Simulation summary

When Zn$_{2}$SnRb$_{2}$Te$_{4}$ (space group C2/m, #12) is calculated with vdW-DF3-opt1, the calculated band gap E$_{g}$ is 0.39 eV.
We ran HSE06 on Co3GaAl2 (space group P4/mmm) and found that its calculated band gap E$_{g}$ is 0.00 eV.
We ran HSE06 on TbBa$_{2}$SbO$_{6}$ (110) (space group Fm$\bar{3}$m, #225) (film 6.0 angstroms in thickness) and found that its calculated band gap E$_{g}$ is 3.06 eV.
When Al$_{2}$GaAs$_{3}$ (space group P6$_{3}$mc, #186) is calculated with HSE06, the calculated band gap E$_{g}$ is 1.86 eV.
We ran HSE12 on TaRb$_{3}$Se$_{2}$Po$_{2}$ (space group Fmm2, #42) and found that its calculated band gap E$_{g}$ is 2.40 eV.
We ran HSE06 on Ni$_{8}$Co$_{4}$Mn (100) (space group C2/m, #12) (film 11.7 angstroms in thickness) and found that its calculated band gap E$_{g}$ is 0.00 eV.
When Zn$_{2}$HgTe$_{3}$ (010) (space group Cc, #9) (film 13.2 angstroms in thickness) is calculated with HSE06, the calculated band gap E$_{g}$ is 1.85 eV.
We ran optB86b-vdW on Tl2ReCl2Br4 (space group C2/m) (remark: not the ground state) and found that its calculated band gap E$_{g}$ is 0.54 eV.
When In$_{4}$Ag$_{2}$PdLa (10$\bar{1}$0) (space group R$\bar{3}$m, #166) (film 4.0 angstroms in thickness) is calculated with r2SCAN, the calculated band gap E$_{g}$ is 0.00 eV.
When bulk SnNi2Zr (Heusler, Fm-3m) is measured, the band gap is 0 eV (a metal, no gap). When SnNi$_{2}$Zr (110) (space group Fm$\bar{3}$m, #225) (film 6.6 angstroms in thickness) is calculated with HSE06, the calculated band gap E$_{g}$ is 0.00 eV.
When Hf$_{4}$CN (space group I4$_{1}$md, #109) is calculated with HSE06, the calculated band gap E$_{g}$ is 0.00 eV.
We ran HSE06 on ZnSnSrSb$_{2}$ (space group Cmc2$_{1}$, #36) and found that its calculated band gap E$_{g}$ is 0.00 eV.
We ran r2SCAN on the (100) surface of ZrAu2Al2 (space group P4/nmm) (4.1 Å film) and found that its calculated band gap E$_{g}$ is 0.00 eV.
When Zn$_{2}$BaSb$_{2}$ (010) (space group Pnma, #62) (film 4.5 angstroms in thickness) is calculated with PBEsol, the calculated band gap E$_{g}$ is 0.94 eV.
When AlLa$_{2}$Mg (110) (space group Fm$\bar{3}$m, #225) (film 8.1 angstroms in thickness) is calculated with HSE06, the calculated band gap E$_{g}$ is 0.00 eV.
We ran HISS on WSnCdO$_{6}$ (space group P4$_{2}$nm, #102) and found that its calculated band gap E$_{g}$ is 4.47 eV.